Simulation summary

Q: What does NEVPT2 give for GaScBa$_2$O$_5$ (space group #74) (ion: Cr3+, site: Sc)?
A: The position of the Cr³⁺ ⁴T_2 absorption band is 1.86 eV and the Cr³⁺ ⁴T1(F) band energy is 2.92 eV.

Task: estimate the NEVPT2 result for Sc$_2$CaO$_4$ (space group #62).
Answer: position of the Cr³⁺ ⁴T_2 absorption band 2.02 eV and Cr³⁺ ⁴T1(F) band energy 3.03 eV

Task: estimate the NEVPT2 result for W$_2$AlLiO$_8$ (space group #15).
Answer: position of the Cr³⁺ ⁴T_2 absorption band 2.02 eV and Cr³⁺ ⁴T1(F) band energy 3.08 eV

Q: What does NEVPT2 give for glaserite-type V$_2$ScK$_3$O$_8$?
A: The position of the Cr³⁺ ⁴T_2 absorption band is 1.78 eV and the Cr³⁺ ⁴T1(F) band energy is 2.74 eV.